Simulation summary

Task: estimate the DFT (r2SCAN) result for an isolated 3.98 nm thick (0001) slab of hexagonal MoP (space group No. 187) (25-layer slab, Mo-terminated on both sides) (remark: not checked against measurements).
Answer: excess energy with respect to bulk at 0 K with metallic molybdenum as the reference for surplus atoms 0.151 eV atom⁻¹ and surface energy per nominal area at 0 K (excess atoms referenced to Mo metal) 3.32 J/m2

Task: estimate the PBEsol on rescaled r²SCAN geometries result for an isolated 0.92 nm thick (111) slab of cubic Al (space group No. 225) (4-layer slab) (remark: not checked against measurements).
Answer: excess energy with respect to bulk at 0 K 0.217 eV atom⁻¹ and (E − E_bulk)/A at 0 K (A the nominal surface area) 1.00 J/m2

Task: estimate the RPBE on rescaled r²SCAN geometries result for a free-standing 0.8 nm diameter [100] nanowire of MoSi2 (space group I4/mmm) (12 atoms per repeat, as Mo4Si8) (remark: not checked against measurements).
Answer: excess energy with respect to bulk at 0 K 0.984 eV atom⁻¹ and (E − E_bulk)/A at 0 K (A the nominal surface area) 2.31 J/m2

Task: estimate the DFT (r2SCAN) result for a free-standing 1.31 nm diameter [111] nanowire of Al3Sc (space group Pm-3m) (56 atoms per repeat, as Al42Sc14) (remark: not checked against measurements).
Answer: excess energy with respect to bulk at 0 K 0.532 eV atom⁻¹ and (E − E_bulk)/A at 0 K (A the nominal surface area) 1.64 J/m2

Q: What does DFT (r2SCAN) give for a free-standing wire, 1.52 nm across and running along [110], of cubic RuAl (space group No. 221) (58 atoms per unit cell, composition Al29Ru29) (remark: not checked against measurements; magnetic here, unlike the bulk, perhaps spuriously)?
A: The excess energy with respect to bulk at 0 K is 0.599 eV atom⁻¹ and the (E − E_bulk)/A at 0 K (A the nominal surface area) is 2.75 J/m2.